Calculated properties

Task: estimate the PET-OMAD-S (machine-learned potential) result for TiNbGe₂Si₂ [C2, No. 5].
Answer: volume 14.9 A^3/atom

Task: estimate the RPA@r2SCAN result for indium selenide bromide [P3m1, No. 156].
Answer: ΔE (vs. P63mc phase) 3.47 meV atom⁻¹